the gas-phase dissociation SnCl3(NMe2)⁻ → SnCl2(NMe2) + Cl⁻ was studied in ωB97M-V//ωB97X-D3(BJ) (remark: not checked against measurements), where its 0 K dissociation energy equals 1.70 eV.